C10H2Ag4O8 (P2_1/c, #14) / r2SCAN+rVV10 / elastic constant (C11): 107 GPa / elastic constant (C12): 46.7 GPa / elastic constant (C13): 57.6 GPa / elastic constant (C22): 48.7 GPa / elastic constant (C23): 40.9 GPa / elastic constant (C33): 79.5 GPa
RbCuNb3Cl9 (P-1, #2) / DFT (r2SCAN) / elastic constant (C11): 48.9 GPa / elastic constant (C12): 14.9 GPa / elastic constant (C13): 15.1 GPa / elastic constant (C22): 40.2 GPa / elastic constant (C23): 15.1 GPa / elastic constant (C33): 46.5 GPa
Ba2CoSbO6 (I4/mmm, #139) / r2SCAN+U / elastic constant (C11): 228 GPa / elastic constant (C12): 32.3 GPa / elastic constant (C13): 99.0 GPa / elastic constant (C33): 309 GPa / elastic constant (C44): 103 GPa / elastic constant (C66): 61.6 GPa
BaTb2NiO5 (Immm, #71) / r2SCAN+U / elastic constant (C44): 59.7 GPa / elastic constant (C55): 100 GPa / elastic constant (C66): 46.1 GPa
ZrVGe (I4/mmm, #139) / DFT (r2SCAN) / elastic constant (C11): 188 GPa / elastic constant (C12): 118 GPa / elastic constant (C13): 72.7 GPa / elastic constant (C33): 301 GPa / elastic constant (C44): 94.5 GPa / elastic constant (C66): 149 GPa
ZnMn2SnO6 (R3, #146) / r2SCAN+U / elastic constant (C11): 309 GPa / elastic constant (C12): 150 GPa / elastic constant (C13): 109 GPa / elastic constant (C33): 233 GPa / elastic constant (C44): 48.9 GPa / elastic constant (C14): 13.5 GPa
FeRu3O6 (Cmmm) / r2SCAN+U / elastic constant (C44): 51.1 GPa / elastic constant (C55): 59.5 GPa / elastic constant (C66): 115 GPa
C14H28Eu2N4O24 (P-1, #2) / r2SCAN+rVV10 / elastic constant (C44): 13.6 GPa / elastic constant (C55): 15.6 GPa / elastic constant (C66): 10.1 GPa / elastic constant (C14): -1.4 GPa / elastic constant (C15): 2.2 GPa / elastic constant (C16): -1.1 GPa
Ba2Pd2Au (Immm, #71) / DFT (r2SCAN) / elastic constant (C11): 93.3 GPa / elastic constant (C12): 51.7 GPa / elastic constant (C13): 35.0 GPa / elastic constant (C22): 79.6 GPa / elastic constant (C23): 34.3 GPa / elastic constant (C33): 80.1 GPa
BiHg4S2Cl5 (P2_1, #4) / r2SCAN+rVV10 / elastic constant (C46): -0.3 GPa
SnC2O4 (C2/c, #15) / r2SCAN+rVV10 / elastic constant (C44): 21.0 GPa / elastic constant (C55): 19.2 GPa / elastic constant (C66): 5.0 GPa / elastic constant (C15): 5.5 GPa / elastic constant (C25): 7.6 GPa / elastic constant (C35): 3.0 GPa
Sc3Fe2Si4 (C2/m, #12) / DFT (r2SCAN) / elastic constant (C44): 75.2 GPa / elastic constant (C55): 72.1 GPa / elastic constant (C66): 98.0 GPa / elastic constant (C15): 2.1 GPa / elastic constant (C25): 1.6 GPa / elastic constant (C35): -23.9 GPa
FePd3 (Pmmn, #59) / DFT (r2SCAN) / elastic constant (C44): 38.9 GPa / elastic constant (C55): 31.7 GPa / elastic constant (C66): 49.1 GPa
TiAs2-type HfSb2 / DFT (r2SCAN) / elastic constant (C11): 157 GPa / elastic constant (C12): 55.4 GPa / elastic constant (C13): 56.3 GPa / elastic constant (C22): 156 GPa / elastic constant (C23): 61.2 GPa / elastic constant (C33): 142 GPa
SrCu4TiO(PO4)4 (P42_12, #90) / DFT (r2SCAN) / elastic constant (C11): 181 GPa / elastic constant (C12): 21.6 GPa / elastic constant (C13): 54.3 GPa / elastic constant (C33): 131 GPa / elastic constant (C44): 24.3 GPa / elastic constant (C66): 51.1 GPa
Cu2PdO4 (P-1) / DFT (r2SCAN) / elastic constant (C44): 87.9 GPa / elastic constant (C55): 46.1 GPa / elastic constant (C66): 68.8 GPa / elastic constant (C14): -1.8 GPa / elastic constant (C15): 3.3 GPa / elastic constant (C16): -2.2 GPa
Sc5MgAl4 (P4/mmm, #123) / DFT (r2SCAN) / elastic constant (C11): 94.3 GPa / elastic constant (C12): 64.4 GPa / elastic constant (C13): 64.5 GPa / elastic constant (C33): 91.0 GPa / elastic constant (C44): 90.7 GPa / elastic constant (C66): 84.6 GPa
TbNi2B2 (C2/c, #15) / DFT (r2SCAN) / elastic constant (C44): 84.8 GPa / elastic constant (C55): 88.8 GPa / elastic constant (C66): 67.8 GPa / elastic constant (C15): 2.2 GPa / elastic constant (C25): -17.4 GPa / elastic constant (C35): 5.7 GPa
LaPd5In2 (Immm, #71) / DFT (r2SCAN) / elastic constant (C44): 27.4 GPa / elastic constant (C55): 1.2 GPa / elastic constant (C66): 27.9 GPa
Nb2MoTe6 (C2/m) / r2SCAN+rVV10 / elastic constant (C11): 50.1 GPa / elastic constant (C12): 15.0 GPa / elastic constant (C13): 37.1 GPa / elastic constant (C22): 115 GPa / elastic constant (C23): 23.5 GPa / elastic constant (C33): 68.5 GPa
Ti2Te3 (P2_1/m, #11) / r2SCAN+rVV10 / elastic constant (C11): 84.3 GPa / elastic constant (C12): 27.0 GPa / elastic constant (C13): 34.4 GPa / elastic constant (C22): 87.3 GPa / elastic constant (C23): 30.1 GPa / elastic constant (C33): 92.7 GPa
Y3O4Br (Cmcm) / DFT (r2SCAN) / elastic constant (C44): 31.0 GPa / elastic constant (C55): 71.4 GPa / elastic constant (C66): 13.9 GPa
Pd2Pt4Bi (C2/m, #12) / DFT (r2SCAN) / elastic constant (C46): 26.5 GPa
SrI2 (Pnma, #62) / r2SCAN+rVV10 / elastic constant (C44): 6.8 GPa / elastic constant (C55): 8.9 GPa / elastic constant (C66): 12.5 GPa